DFT results

DFT-PBEsol run on Cd7S6Se (R3m), substitutional As impurity at the S site (site 2 of 6), 1 out of 18 (remark: doubtful: it relaxed to a cell whose proportions differ from the given one's by over 8%) finished: calculated widest gap in the density of states around E_F = 0.571 eV, calculated energy gap between occupied and unoccupied states = 0.000 eV
DFT-PBEsol run on HfCu4Zn4 (I4/mmm), In substituting for Zn, 1 in 12 finished: energy of substitution = 0.38 eV
AM05 run on divanadium trioxide (V2O3) (C2/m) finished: DOS within ~0.4 eV of E_F = 0.648 states/eV per atom
LAK run on MgGeSb2 (I-42d) (remark: doubtful: it includes the strain energy of another functional's geometry) finished: E_f = -0.12 eV atom⁻¹
DFT-PBEsol run on In2CuCo (P6/mmm), substitutional Pb impurity at the In site (next to 6 Cu), 1 out of 18 finished: energy of substitution = 0.65 eV
N12-SX run on CrCs2F6 (Fm-3m) finished: magnetic moment = 0.22 μB/atom
DFT-HSE06 run on Zn3BeSeTe3 (Cm) finished: calculated bandgap = 1.99 eV
DFT-PBEsol run on (11-20)-oriented NaGeP surface (P63mc), 5.4 Å slab finished: calculated bandgap = 0.93 eV
DFT-r2SCAN run on BiAg4Sb (F-43m), substitutional Si impurity at the Bi site, 1 out of 4 finished: DOS within ~0.4 eV of E_F = 0.396 states/eV per atom
DFT-r2SCAN run on CoMoNb2 (P4/mmm) finished: DOS within ~0.2 eV of E_F = 0.543 states/eV per atom, mean magnitude of the group velocity on the Fermi surface = 4.122 10⁵ m/s, degree of spin polarisation around E_F = 51.49 %, largest atomic spin magnetic moment = 1.520 μ_B
DFT-HSE06 run on AlGaMn (Amm2), substitutional Zn impurity at the Al site (site 1 of 2), 1 out of 12 finished: DOS within ~0.4 eV of E_F = 0.296 states/eV per atom, degree of spin polarisation around E_F = -13.32 %, net spin magnetic moment per cell = 32.19 μ_B, largest atomic spin magnetic moment = 3.213 μ_B
OFR2 run on (100)-oriented Sn6Au3NiPd2 surface (C2/m), 10.8 Å slab finished: DOS within ~0.2 eV of E_F = 0.513 states/eV per atom